H5NPu3 (C2/c, no. 15) was studied in r²SCAN, where its nearest neighbours (N–Pu) equals 2.22 Å and its nearest neighbours (H–Pu) equals 2.31 Å. Within r2SCAN+rVV10, Ti2CTe2 (P-3m1) is found to have a nearest neighbours (Ti–C) of 2.20 Å and a nearest neighbours (Ti–Te) of 2.81 Å. Cl3ErNSm (C2/m, no. 12) was studied in r2SCAN+rVV10, where its nearest neighbours (Er–N) equals 2.20 Å, its nearest neighbours (Sm–N) equals 2.33 Å, its nearest neighbours (Er–Cl) equals 2.72 Å and its nearest neighbours (Sm–Cl) equals 2.81 Å. Within r²SCAN, LaO6TeTi (P-31c, no. 163) is found to have a nearest neighbours (Ti–O) of 1.98 Å, a nearest neighbours (Te–O) of 2.01 Å and a nearest neighbours (La–O) of 2.46 Å.